formula  system  method  remark  result
SiMe3(NEt2) adsorbed on Co(0001), with a full layer of H in fcc hollows  coverage 1.19 per nm², intact  vdW-DF2  not checked against measurements  adsorption energy (negative if bound) -0.61 eV
fluorinated hexagonal wurtzite (P6_3mc) ZnO(10-10) with 11.9 F/nm²  ligand transfer F* + GaCl3 → Cl* + GaFCl2, which hands Cl to a top Zn atom (originally bonded to 4 F and 1 O), 1.34 nm^2 surface supercell  r2SCAN+rVV10  the surface is metastable, as it has a lower form  Cl-Zn distance at the transition state (a bond that the reaction forms) 2.13 Å; Ga-F distance at the transition state (a bond that the reaction forms) 2.01 Å; Ga-Cl distance at the transition state (a bond that the reaction breaks) 3.03 Å; F-Zn distance at the transition state (a bond that the reaction breaks, shorter of two) 1.99 Å; F-Zn distance at the transition state (a bond that the reaction breaks, longer of two) 2.23 Å; lower bound on the transition state's imaginary frequency 43 cm-1